First-principles data

monoclinic CuAl in C2/m, ruthenium incorporated on the copper sublattice (Ru(Cu)), Cu sublattice 4i, first neighbor Al, first-neighbor distance 2.38 Å, cell choice β = 125° by DFT-PBEsol (remark: not checked against measurements) => formation energy relative to that of Ru's most stable site (extreme Cu-rich limit, where a native defect costs no energy) 0.07 eV, formation energy relative to that of Ru's most stable site (extreme Al-rich limit, where a native defect costs no energy) 0.07 eV, formation energy relative to that of Ru's most stable site (chemical potentials midway between their two extremes) 0.07 eV